{"formula": "hexagonal PtSn", "case": "silver substituting for tin, 1/16 substitution", "xc": "PBEsol", "electronic DOS in a window of about ±0.4 eV centered on the Fermi energy [states/eV per atom]": 0.363}
{"formula": "TiNi2Sn", "sg": "Fm-3m", "xc": "LDA (VWN)", "electronic DOS in a window of about ±0.4 eV centered on the Fermi energy [states/eV per atom]": 0.674}
{"formula": "Ni₃In₇", "sg": "No. 229", "xc": "BEEF-vdW", "electronic DOS in a window of about ±0.4 eV centered on the Fermi energy [states/eV per atom]": 0.293}
{"formula": "NbW6Mo", "sg": "Cmmm", "case": "Cr substituting for W (site 2 of 3), 1 in 24", "xc": "PBEsol", "electronic DOS in a window of about ±0.4 eV centered on the Fermi energy [states/eV per atom]": 0.449}
{"formula": "Mg5PdZn2", "sg": "Fmmm", "xc": "HSE06", "electronic DOS in a window of about ±0.4 eV centered on the Fermi energy [states/eV per atom]": 0.264}
{"formula": "Sr₇Ag₃", "sg": "No. 186", "case": "lithium substituting for silver, dopant: Li, 16.7%", "xc": "vdW-DF-C09", "electronic DOS in a window of about ±0.4 eV centered on the Fermi energy [states/eV per atom]": 0.814}
{"formula": "ScNi₂In", "sg": "No. 225", "case": "niobium substituting for scandium, dopant: Nb, 12.5%", "xc": "HSE06", "electronic DOS in a window of about ±0.4 eV centered on the Fermi energy [states/eV per atom]": 0.475}
{"formula": "Zr3Pt4Si4", "sg": "Immm", "case": "neutral Pt interstitial, 33-atom cell", "xc": "PBEsol", "electronic DOS in a window of about ±0.4 eV centered on the Fermi energy [states/eV per atom]": 0.402}
{"formula": "Sc4AsTeSe3", "sg": "Cm", "xc": "r2SCAN", "electronic DOS in a window of about ±0.4 eV centered on the Fermi energy [states/eV per atom]": 0.353, "VRH shear modulus G [GPa]": 43.17, "Young's modulus (Voigt–Reuss–Hill average) [GPa]": 105.1, "formation energy referenced to the I4/m phases of Sc₄AsSe₄ and Sc₄AsTe₄ [meV per atom]": 23.50, "Poisson's ratio νH in the Hill approximation": 0.218, "polycrystalline longitudinal sound velocity [km/s]": 4.965}
{"formula": "Ba₈ZnGa₂", "sg": "No. 12", "xc": "PBEsol", "electronic DOS in a window of about ±0.4 eV centered on the Fermi energy [states/eV per atom]": 1.018, "VRH shear modulus G [GPa]": 9.42, "Young's modulus (Voigt–Reuss–Hill average) [GPa]": 23.45, "Poisson's ratio νH in the Hill approximation": 0.244, "polycrystalline longitudinal sound velocity [km/s]": 2.377, "polycrystalline transverse sound velocity [km/s]": 1.383}
{"formula": "Mg₅Au₃", "sg": "No. 140", "xc": "r2SCAN", "electronic DOS in a window of about ±0.4 eV centered on the Fermi energy [states/eV per atom]": 0.254}
{"formula": "Ca₃Au₂Zn₉", "sg": "No. 12", "case": "neutral interstitial gold, 28 atoms per supercell", "xc": "mBEEF", "electronic DOS in a window of about ±0.4 eV centered on the Fermi energy [states/eV per atom]": 0.333}
{"formula": "NbW₃S₆Se₂", "sg": "No. 44", "case": "neutral vacancy on the sulfur sublattice (next to 1 Nb and 2 W), 24 atoms per supercell", "xc": "GFN1-xTB (tight binding)", "electronic DOS in a window of about ±0.4 eV centered on the Fermi energy [states/eV per atom]": 0.242}
{"formula": "titanium(IV) selenide", "sg": "No. 12", "xc": "r2SCAN+D3(BJ)-ATM", "electronic DOS in a window of about ±0.4 eV centered on the Fermi energy [states/eV per atom]": 0.280}
{"formula": "B2 MnPd", "sg": "No. 221", "case": "silver substituting for manganese, dopant: Ag, 25%", "xc": "AM05", "remark": "not the ground state", "electronic DOS in a window of about ±0.4 eV centered on the Fermi energy [states/eV per atom]": 0.421, "electron spin polarization in an energy window around EF [%]": -31.83, "total spin moment ms of the cell [μB]": 13.37, "maximum site-projected spin moment [μB]": 3.872}
{"formula": "V₆MoMn", "sg": "No. 65", "xc": "AM05", "electronic DOS in a window of about ±0.4 eV centered on the Fermi energy [states/eV per atom]": 1.164}
{"formula": "Nb₃V₈Al", "sg": "No. 156", "case": "tungsten substituting for vanadium (site 2 of 4), 1/24 substitution", "xc": "HSE12s", "electronic DOS in a window of about ±0.4 eV centered on the Fermi energy [states/eV per atom]": 0.857}
{"formula": "LaYGaAl", "sg": "No. 216", "xc": "MS0", "electronic DOS in a window of about ±0.4 eV centered on the Fermi energy [states/eV per atom]": 0.449}
{"formula": "LaNi4Zn8", "sg": "C2/m", "case": "Mg substituting for Zn (10-fold site), 1 in 16", "xc": "BEEF-vdW", "electronic DOS in a window of about ±0.4 eV centered on the Fermi energy [states/eV per atom]": 0.584}
{"formula": "Ti₂Mo₅", "sg": "No. 166", "case": "lead substituting for molybdenum (site 2 of 3), 1/20 substitution", "xc": "PBEsol", "electronic DOS in a window of about ±0.4 eV centered on the Fermi energy [states/eV per atom]": 0.806}
{"formula": "molybdenum diphosphide", "sg": "No. 36", "case": "nickel substituting for molybdenum, 1/12 substitution", "xc": "r2SCAN+rVV10", "electronic DOS in a window of about ±0.4 eV centered on the Fermi energy [states/eV per atom]": 0.215}
{"formula": "Nb₄B₂SnAs", "sg": "No. 187", "xc": "r2SCAN", "electronic DOS in a window of about ±0.4 eV centered on the Fermi energy [states/eV per atom]": 0.340}
{"formula": "Sr₁₀Bi₄O₃", "sg": "No. 139", "case": "neutral bismuth antisite on the strontium site (site 2 of 4), 34 atoms per supercell", "xc": "r2SCAN", "remark": "doubtful", "electronic DOS in a window of about ±0.4 eV centered on the Fermi energy [states/eV per atom]": 0.272}
{"formula": "Ag6Al5", "sg": "Cm", "case": "Pb substituting for Al (next to 4 Ag and 8 Al), 1 in 15", "xc": "HSE06", "electronic DOS in a window of about ±0.4 eV centered on the Fermi energy [states/eV per atom]": 0.275}
{"formula": "Y8BTe4S3", "sg": "R-3m", "case": "Se substituting for S, 1 in 6", "xc": "HSE06", "electronic DOS in a window of about ±0.4 eV centered on the Fermi energy [states/eV per atom]": 0.269}
{"formula": "TiSnSe₄", "sg": "No. 164", "case": "hafnium substituting for tin, 1/8 substitution", "xc": "rVV10", "electronic DOS in a window of about ±0.4 eV centered on the Fermi energy [states/eV per atom]": 0.366}
{"formula": "BaFe₂C₂", "sg": "No. 139", "xc": "LDA", "electronic DOS in a window of about ±0.4 eV centered on the Fermi energy [states/eV per atom]": 0.716}
{"formula": "MgPt₇", "sg": "No. 225", "case": "palladium substituting for platinum (next to 12 Pt), 1/28 substitution", "xc": "r2SCAN", "electronic DOS in a window of about ±0.4 eV centered on the Fermi energy [states/eV per atom]": 0.990}
{"formula": "iron monoaluminide", "sg": "No. 221", "case": "platinum substituting for iron, dopant: Pt, 25%", "xc": "PBEsol", "electronic DOS in a window of about ±0.4 eV centered on the Fermi energy [states/eV per atom]": 0.856, "electron spin polarization in an energy window around EF [%]": -39.13, "total spin moment ms of the cell [μB]": 1.077, "maximum site-projected spin moment [μB]": 0.401}
{"formula": "Co2PtNi6", "sg": "C2/m", "xc": "r2SCAN", "electronic DOS in a window of about ±0.4 eV centered on the Fermi energy [states/eV per atom]": 1.018, "electron spin polarization in an energy window around EF [%]": -72.44, "maximum site-projected spin moment [μB]": 2.006}
{"formula": "La5CoSn", "sg": "P4/mmm", "xc": "HISS", "electronic DOS in a window of about ±0.4 eV centered on the Fermi energy [states/eV per atom]": 0.850}
{"formula": "SrIrRh2Ga4", "sg": "R-3m", "case": "neutral Sr vacancy, 32-atom cell", "xc": "PBEsol", "electronic DOS in a window of about ±0.4 eV centered on the Fermi energy [states/eV per atom]": 0.380}